Calculations on ZrSiS (space group P4/nmm) (+1.6% uniaxial strain along [100], other dimensions held) with PET-MAD-S 1.6 (machine-learned potential) yield an energy relative to the unstrained cell of 3.091 meV/atom and a uniaxial stress, positive in tension of 3.547 GPa.

Calculations on a two-dimensional crystal of WSe₂ with rSCAN yield an electron affinity of 3.72 eV.

Calculations on tetragonal WGe₂ (space group I4/mmm, No. 139) with PBE+SOC yield a density of states within about 0.2 eV of the Fermi level of 0.278 states/eV per atom and a mean Fermi velocity of 4.486 10⁵ m/s.

Experiment gives Hf0.5Zr0.5O2 (alloy) a static permittivity of 61 (10 nm film, 1 kHz, zero bias, oxygen-deficient (0.1 s ozone dose), mixed orthorhombic/tetragonal, small-signal capacitance). Calculations on HfZrO4 (space group P-4m2) with PBEsol yield a static dielectric constant of 55.3.